{"compound": "monoclinic zirconium oxide", "space_group": "P21/c", "system": "titanium at the zirconium position next to fluorine at the oxygen position, charge -1, spin 1, on the O site with 3 Zr at a mean 2.09 Å, about C1 symmetry, nucleus: Zr with 7 O at 2.09 to 2.27 Å, 3.28 Å from the atom with the most spin", "method": "PBEsol on HSE06 geometries", "remark": "hardly checked against measurements for such a metal; the isotropic part lacks core polarization", "⁹¹Zr dipolar hyperfine term T (A∥ = a_iso + 2T) [MHz]": -0.99}